Computed values

crystal & system & method & remark & energy of the highest filled state with respect to the polar Pca2_1 film's, with the anions as the alignment reference [eV] & conduction band minimum relative to that of the polar Pca21 film (aligned at the anions) [eV] \\
\hline
tetragonal P42/nmc ZrO$_2$ with Er substituting 6.25% of the cation sites and charge-compensating vacancies on 1.56% of the O sites & Zr$_{30}$Er$_2$O$_{63}$ SQS supercell, one configuration, matched to the polar phase's (001) plane at -2% biaxial strain, own lowest-energy orientation & HSE06 on r2SCAN+rVV10 geometries & not checked against measurements; 4f levels left out & -0.06 & 0.67 \\
antipolar orthorhombic (Pbca) ZrO2 with N on 3.12% of the anion sites and compensating vacancies on 1.56% of the O sites & clamped to the polar phase's (001) plane at 0% biaxial strain, in its own lowest orientation, Zr32O61N2 cell & HSE06 on r2SCAN+rVV10 geometries & not checked against measurements & 0.05 & -0.05 \\